Computed values

## IrPbKH6 in P3m1
PET-OMat-S (machine-learned potential) results
remark: doubtful: it relaxed to a cell whose proportions differ from the given one's by over 8%
elastic stiffness coefficient c44: 3.54 GPa
isotropic Poisson ratio (VRH): 0.287
longitudinal sound speed in the polycrystalline material: 2.004 km/s
transverse wave speed cT in a polycrystalline solid: 1.095 km/s
Debye temperature ΘD from the average sound velocity: 147.0 K

## GaPt2Zr2Sb in I-42d, at 4 GPa
HSE results
mean atomic volume: 20.0 A^3/atom

## gamma′-AlNi3
r²SCAN+rVV10 results
magnetization M: 0.23 μB per atom
experiment: saturation moment per atom = 0.0563 μB (magnetization measurement)

## CGe2Pb2Si3 in C2
r²SCAN results
mean nearest-neighbor distance dNN(Si): 2.059 Å
mean nearest-neighbor distance dNN(Pb): 2.420 Å